Simulation summary

At the DFT (PBE) level, NaFeAs(100) [P4/nmm, #129] (5.9 Å film) (remark: doubtful) shows a surface formation energy of 0.94 J m⁻².
At the HSE06+D3(BJ) level, rock-salt BaSe(001) [Fm-3m, #225] (9.9 Å film) shows a theoretical band gap of 2.75 eV. In the lab, bulk BaSe (NaCl type, Fm-3m) shows a band gap of 3.42 eV (single crystal, 2 K, indirect, X conduction band to Gamma valence band).
According to PET-MAD-S 1.6 (machine-learned potential), HfScZr2Cu4Si8 [I4mm, #107] has a B0 of 120 GPa.
At the revPBE+D3(BJ) level, Li2SnN2(11-20) [P-3m1, #164] (4.9 Å film) shows an ionization potential (IP) of 4.13 eV.
According to r2SCAN meta-GGA, Ti2O3(0001) [R-3c, #167] (4.6 Å film) has a surface formation energy of 1.31 J m⁻².
At the DFT-LDA level, Mg2Ag4SiGeTe8 [C2, #5] (remark: doubtful: the gap is so narrow that the bands may be inverted) shows a harmonic mean of the directional hole effective masses of 0.132 m_0.
At the r2SCAN meta-GGA level, a neutral vacant tin site (Va_{Sn}) (site 2 of 3) in Sn5Ge11 [Pmm2, #25] (32-atom cell) shows an electronic DOS in a window of about ±0.4 eV centered on the Fermi energy of 0.224 states/eV per atom.
According to rev-vdW-DF2, the (101) facet of cooperite (PtS) (18.1 Å film) has a theoretical band gap of 0.41 eV. In the lab, bulk PtS (tetragonal, B17, P42/mmc) shows an optical gap of 0.8 eV (polycrystal).